Task: estimate the r2SCAN+D4 result for P4S6 [P21/m].
Answer: V/N 23.9 Å³/atom